Calculated properties

| Compound | Symmetry | Theory | Remark | Highest zone-center phonon frequency [cm-1] |
|---|---|---|---|---|
| WTaMnO6 | P42nm | r2SCAN+U | without LO-TO splitting | 869 |
| Ba3OTe2 | Pnma | r2SCAN+rVV10 | without LO-TO splitting | 351 |
| Sr2Te3O8 | C2/c | DFT (r2SCAN) | without LO-TO splitting | 780 |
| ZrAgKSeS2 | P21/m | DFT (r2SCAN) | without LO-TO splitting | 309 |
| Mg3ZnO4 | R-3m | DFT (r2SCAN) | without LO-TO splitting | 670 |
| orthorhombic Mo3Sc2O12 | - | DFT (r2SCAN) | without LO-TO splitting | 1007 |
| AlTi2O5 | Cmcm | PBEsol+U | without LO-TO splitting | 780 |
| MnPbCaCl6 | P-31c | r2SCAN+U+rVV10 | without LO-TO splitting | 296 |